Calculations on the Zr-Ni-Zn compound ZrNi<sub>3</sub>Zn<sub>2</sub> (P-3m1) with DFT-PBEsol yield a lowest optical phonon at the zone centre (negative if imaginary) of 52.41 cm⁻¹. With PET-OMAD-S (machine-learned potential), we obtain for Ti2ZrMoC4 (R3m) a lowest optical phonon at the zone centre (negative if imaginary) of 128.5 cm⁻¹.